Simulation summary

[rev-vdW-DF2] gaseous Cu4(O2CCF3)4, from the crystal with space group P21/c, 4 formula units per primitive cell, an ordered model of a disordered crystal: μ = 0.05 D, Cu-O bond length (avg.) = 1.860 Å, mean ligand-bridged Cu–Cu distance = 2.670 Å